Calculated properties

HSE06+D3 run on Hf3Te2SH3Br3 (space group Cm) finished: enthalpy of mixing ΔH_mix from the R3m end members HfSHBr and HfTeHBr = 0.288 meV per atom